Ca2NiTe4O10Cl2 (space group P-1, triclinic) / PBEsol+DMFT / maximum long-time d-shell magnetic moment in the paramagnetic phase: 1.849 μB / maximum equal-time d-shell moment: 1.891 μB